DFT results

With DFT (r2SCAN), we obtain for an O atom (bonded to 3 Ga; 3.85 Å from the defect) at interstitial H (charge -1; as H on metal; nearest metals Ga at 1.6 Å, Ga at 2.2 Å, Ga at 3.0 Å, Zn at 3.1 Å and Zn at 3.3 Å) in amorphous Ga-Zn oxide (Ga:Zn = 1:1) (remark: such values missed their lab check; a learned potential made the glass; usually not the lowest form at this charge) a C_Q(¹⁷O) of 5.91 MHz and a quadrupolar asymmetry parameter η_Q of 0.49.

Calculations on the aqueous equilibrium [CrF(H2O)5]²⁺ ⇌ [CrF(OH)(H2O)4]⁺ + H⁺ with r2SCAN-D4/SMD//B3LYP-D4 with no outer waters and a literature proton hydration energy (remark: the same calculation in ωB97M-V/SMD missed its lab check; the method's mean absolute error on like measurements is 4.0 log units) yield a pKa (25 °C) of 0.4.

With r2SCAN ΔSCF on r2SCAN+rVV10 geometries, we obtain for a Cl atom (in Cl3Hf; bonded to Hf; accepting an H bond from O; one of 3 alike) of the adsorbed product of the step O-H* + HfCl4 → O-HfCl3* + HCl on α-cristobalite SiO2(101) with 4.9 single silanols per nm² (coverage 0.61 per nm²) (remark: its lab check passed, but had no case like this; the product may have lower forms) a Cl 2p3/2 BE (vs. E_vac of the adsorbate-free surface, one-point calibration to experiment) of 204.85 eV.

With harmonic transition-state theory on r2SCAN+rVV10//rev-vdW-DF2, we obtain for dissociation of adsorbed AlH3Br into adsorbed AlH3 and an adsorbed Br atom on Al-terminated γ-TiAl(110) (remark: the same calculation in rev-vdW-DF2 missed its lab check on barriers; a bond is so stretched that an adsorbate may be little more than its pieces; the slab's lower magnetic state isn't used) a log10 of the forward rate constant in s⁻¹ at 200 °C of 5.5, a log10 of the forward rate constant in s⁻¹ at 300 °C of 6.8 and a log10 of the forward rate constant in s⁻¹ at 400 °C of 7.8.

With DFT (r2SCAN), we obtain for an O atom (bonded to 3 Ga at 1.84 to 2.00 Å) in a-GaZnO (Ga:Zn = 1:2) (defect-free, quenched sample 1) (remark: such values missed their lab check; a learned potential made the glass) a C_Q(¹⁷O) of 4.77 MHz and a quadrupolar asymmetry parameter η_Q of 0.52.

Calculations on the gas-phase ion-pair formation e⁻ + SnCl3(NEt2) → SnCl2(NEt2)⁺ (as loosely held pieces) + Cl⁻ + e⁻ with ωB97M-V//ωB97X-D3(BJ) (remark: not checked against measurements) yield an E_th (thermochemical, 0 K) of 5.74 eV.

Calculations on the gas-phase reaction ZrCp2Me2 → ZrCp2Me + Me with a collision-limit estimate on PBE0-D3(BJ) (remark: not checked against measurements) yield a log10 of an upper bound on the high-pressure rate constant in s⁻¹ at 200 °C of -8.5, a log10 of an upper bound on the high-pressure rate constant in s⁻¹ at 300 °C of -3.8 and a log10 of an upper bound on the high-pressure rate constant in s⁻¹ at 400 °C of -0.5.

With PBEsol + Boltzmann transport, we obtain for bcc W(110) under a monolayer of hexagonal BN (114 Å² surface cell) (remark: the same calculation in r2SCAN missed its lab check) a diffuse scattering fraction 1 - p (0 for specular scattering) of 0.063, a Δρ·d per surface, thick-film limit, averaged over current directions of 0.85 μΩ cm nm, a Δρ·d per surface, thick-film limit, I ∥ [001] of 0.63 μΩ cm nm and a Δρ·d per surface, thick-film limit, I ∥ [1-10] of 1.07 μΩ cm nm.